DFT results

KNaInAl in I-4m2; GGA-PBE (remark: doubtful: it includes the strain energy of another functional's geometry); mixing energy relative to Na2InAl and K2InAl in the F-43m structure 23.02 meV per atom